[r2SCAN ΔSCF on HSE06 geometries] SiO2 on Si3N4, added As atom (bonded to 1 N at 1.81 Å, 1 O at 1.90 Å and 1 Si at 2.51 Å; at the interface) at a Si dangling bond (backed by two N and one O) with As in place of the Si (charge -2; at the interface) in a stack (remark: atoms' shifts narrowly missed their lab check; one small model of the interface): difference of the As 3d binding energy from that of gaseous AsH3 (the solid's counted from the valence band maximum of amorphous Si3N4, and the gas's from the vacuum level) = -9.34 eV